Calculated properties

Formula	Space group	System	Functional	Result
orthorhombic titanium vanadium niobium selenide (TiV2NbSe8)	Cmm2, No. 35	-	LAK	net spin moment 0.25 Bohr magnetons per atom
orthorhombic Ni2GeSi	Pmc21, No. 26	(010) biaxial strain, ε = +2%	MACE-MPA-0 (machine-learned potential)	energy relative to the unstrained structure 6.477 meV per atom; ⟨σ∥⟩ (tension positive) 3.904 GPa
cubic scandium gallium oxide (ScGaO3)	Pm-3m, No. 221	-	optB88-vdW	electron band mass 0.70 m_0
trigonal AlBNP	P3m1, No. 156	(0001) biaxial strain, ε = +1%	PET-OMat-S (machine-learned potential)	lowest zone-center optical phonon frequency (negative if imaginary) 168.9 cm-1